Simulation summary

thermal ALD of Rh on Rh(211) using Rh(CH2CHCH2)3 and O3 (doses: 10 Pa for 2 s then 100 Pa for 10 s, with 5 s purges) was studied in a mean-field microkinetic model on RPBE//rev-vdW-DF2 (worse than guessing on published processes) (remark: this model missed its lab check; every site acts as a step edge in the model; the precursor already loosens a ligand as it lands; the model has no sink for the precursor's carbon, so any that stays limits growth; saturation is unsure, as dense layers rebuild the surface; etching; that may be false, as this functional puts deposition too far uphill; the outcome rests on a by-product's vapour pressure, which is very unsure; etching may be this functional's error), where its net Rh growth per cycle (400 °C) equals -1.3 atoms/nm².